Calculated properties

* BaAgSb(10$\bar{1}$2) [P6$_3$/mmc]/B$_4$C(010) [Cm] junction: r2SCAN+rVV10 with HSE06 band edges valence-band edge of BaAgSb above that of B$_4$C 1.71 eV, conduction-band edge of BaAgSb above that of B$_4$C -1.72 eV